{"formula": "In-doped Σ11 (332)[1-10] symmetric tilt grain boundary in bcc Mo", "case": "0.93 nm² per solute atom", "xc": "r²SCAN", "remark": "not checked against measurements", "ΔE_seg,FS from substitutional bulk Mo, minimum-energy site on either fracture surface, negative if bound [eV]": -2.42}